First-principles data

- Tl2InBiBr6 (R3, #146), I dopant on a Br site (site 2 of 2), site fraction 1/18: r2SCAN substitution energy 0.43 eV
- Sc2Ag3 (I4/mmm): PET-OMat-S (machine-learned potential) bulk modulus 80 GPa
- β-Ga2O3 (C2/m, #12), Rh dopant on a Ga site (6-fold site), site fraction 1/12: HSE06 substitution energy 2.54 eV
- La4YLuO9 (Cm, #8), neutral La vacancy defect (site 3 of 4), supercell size: 30 atoms: r2SCAN+D3(BJ) total spin magnetic moment of the cell 3 Bohr magnetons, largest single-site spin moment (m_max) 0.635 Bohr magnetons
- Ba2LuSbO6 (Fm-3m), neutral Sb-on-Lu antisite, 40-atom cell, from the pure elements: PBEsol+D3(BJ) (remark: doubtful: it includes the strain energy of another functional's geometry) formation enthalpy 6.47 eV
- Sr2AgBi(110) surface (Fm-3m, #225), 8.4 Å thick film: MACE-MPA-0 (machine-learned potential) E_surf 0.45 J/m²
- ordered In1.5Ga0.5S2Te (Cm, #8), N dopant on a S site (site 4 of 4), site fraction 1/12: r2SCAN+SOC (remark: doubtful: it includes the strain energy of another functional's geometry) substitution energy 3.07 eV
- VMo2CrN4 (P3m1, #156): r2SCAN+rVV10 volume per atom 9.1 A^3/atom
- TiPt4Se8Te2 (P3m1, #156), neutral Se-on-Pt antisite (site 3 of 4), relative to the pure elements, supercell of 45 atoms: SevenNet-l3i5 (machine-learned potential) (remark: doubtful: it includes the strain energy of another functional's geometry) formation enthalpy 1.52 eV
- PbGeGa2F10 (C2, #5): LDA (remark: doubtful: it includes the strain energy of another functional's geometry) heat of formation -2.63 eV/atom
- RuCuAl3 (I4mm), neutral Al-on-Ru antisite, 25-atom cell: MS-B86bl DOS near EF (about ±0.4 eV) 0.266 states/eV per atom
- PbBi2S4 (R-3m), sheet, 2 layers: HSE06 ionisation energy 6.57 eV